Simulation summary

Within DFT (r2SCAN), Sr$_2$Ni$_2$Au (space group Immm) is found to have an intensity reflection coefficient at 450 nm of 50 %, an intensity reflection coefficient at 550 nm of 49 %, an intensity reflection coefficient at 633 nm of 51 % and an intensity reflection coefficient at 650 nm of 51 %.
Within DFT (r2SCAN), NbFe$_4$Ir (space group F$\bar{4}$3m) is found to have an intensity reflection coefficient at 450 nm of 58 %, an intensity reflection coefficient at 550 nm of 60 %, an intensity reflection coefficient at 633 nm of 61 % and an intensity reflection coefficient at 650 nm of 60 %.
Within DFT (r2SCAN), LaMgCuGe$_2$ (space group I$\bar{4}$m2) is found to have an intensity reflection coefficient at 450 nm of 51 %, an intensity reflection coefficient at 550 nm of 53 %, an intensity reflection coefficient at 633 nm of 48 % and an intensity reflection coefficient at 650 nm of 48 %.
Within DFT (r2SCAN), La$_2$Ir$_3$PtAl$_4$ (space group P$\bar{4}$m2) is found to have an intensity reflection coefficient at 450 nm of 56 %, an intensity reflection coefficient at 550 nm of 48 %, an intensity reflection coefficient at 633 nm of 50 % and an intensity reflection coefficient at 650 nm of 51 %.
MgRhAs (space group P4/nmm) was studied in DFT (r2SCAN), where its intensity reflection coefficient at 450 nm equals 36 %, its intensity reflection coefficient at 550 nm equals 32 %, its intensity reflection coefficient at 633 nm equals 39 % and its intensity reflection coefficient at 650 nm equals 40 %.
Within DFT (r2SCAN), TiWCr (space group I4mm) is found to have an intensity reflection coefficient at 450 nm of 58 %, an intensity reflection coefficient at 550 nm of 58 %, an intensity reflection coefficient at 633 nm of 60 % and an intensity reflection coefficient at 650 nm of 60 %.
CaRu$_2$SiAs (space group I4mm) was studied in DFT (r2SCAN), where its intensity reflection coefficient at 450 nm equals 36 %, its intensity reflection coefficient at 550 nm equals 47 %, its intensity reflection coefficient at 633 nm equals 47 % and its intensity reflection coefficient at 650 nm equals 47 %.
Within DFT (r2SCAN), Y3AgCd3Ga2 (space group P-62m) is found to have an intensity reflection coefficient at 450 nm of 56 %, an intensity reflection coefficient at 550 nm of 54 %, an intensity reflection coefficient at 633 nm of 52 % and an intensity reflection coefficient at 650 nm of 52 %.
Within DFT (r2SCAN), Mg2AuZn6 (space group C2/m) is found to have an intensity reflection coefficient at 450 nm of 72 %, an intensity reflection coefficient at 550 nm of 68 %, an intensity reflection coefficient at 633 nm of 70 % and an intensity reflection coefficient at 650 nm of 70 %.
Within DFT (r2SCAN), Ti$_2$Ta$_3$B$_6$ (space group Cmmm) is found to have an intensity reflection coefficient at 450 nm of 45 %, an intensity reflection coefficient at 550 nm of 49 %, an intensity reflection coefficient at 633 nm of 51 % and an intensity reflection coefficient at 650 nm of 52 %.
MgTaMn$_4$ (space group F$\bar{4}$3m) was studied in DFT (r2SCAN), where its intensity reflection coefficient at 450 nm equals 56 %, its intensity reflection coefficient at 550 nm equals 62 %, its intensity reflection coefficient at 633 nm equals 64 % and its intensity reflection coefficient at 650 nm equals 64 %.
Within DFT (r2SCAN), SrPt$_3$P (space group Cmcm) is found to have an intensity reflection coefficient at 450 nm of 50 %, an intensity reflection coefficient at 550 nm of 51 %, an intensity reflection coefficient at 633 nm of 50 % and an intensity reflection coefficient at 650 nm of 50 %.
Within DFT (r2SCAN), Ti2RhPdCu2Al2 (space group P-4m2) is found to have an intensity reflection coefficient at 450 nm of 40 %, an intensity reflection coefficient at 550 nm of 46 %, an intensity reflection coefficient at 633 nm of 53 % and an intensity reflection coefficient at 650 nm of 55 %.
Within DFT (r2SCAN), Ti5TaOs4 (space group P4/mmm) is found to have an intensity reflection coefficient at 450 nm of 60 %, an intensity reflection coefficient at 550 nm of 56 %, an intensity reflection coefficient at 633 nm of 53 % and an intensity reflection coefficient at 650 nm of 52 %.
Within DFT (r2SCAN), Mg$_3$Pd (space group P6$_3$/mmc) is found to have an intensity reflection coefficient at 450 nm of 64 %, an intensity reflection coefficient at 550 nm of 65 %, an intensity reflection coefficient at 633 nm of 69 % and an intensity reflection coefficient at 650 nm of 70 %.
CaGa$_2$Al (space group Pnma) was studied in DFT (r2SCAN), where its intensity reflection coefficient at 450 nm equals 57 %, its intensity reflection coefficient at 550 nm equals 54 %, its intensity reflection coefficient at 633 nm equals 51 % and its intensity reflection coefficient at 650 nm equals 51 %.